Simulation summary

orthorhombic SrGa2B2O7 in Cmcm, neutral gallium self-interstitial (Ga_i), 48-atom cell / r2SCAN+D3(BJ)-ATM / total magnetization of the cell: 1 μ_B / maximum site-projected spin moment: 0.137 μ_B
rhombohedral BaFe2P2O8 in R-3, substitutional tin impurity at the phosphorus site (Sn_P), 25% Sn / vdW-DF-cx / total magnetization of the cell: 17 μ_B / maximum site-projected spin moment: 3.775 μ_B
monoclinic Pb2HgS2I2 in C2/m, neutral lead on the mercury site (Pb_Hg), 35-atom cell, from the pure elements / HSE06 (remark: doubtful: it includes the strain energy of another functional's geometry) / formation energy: 0.13 eV
monoclinic Sn4GeS4Se in Cm, neutral germanium self-interstitial (Ge_i), 30-atom cell, from the pure elements / PBEsol / formation energy: 2.01 eV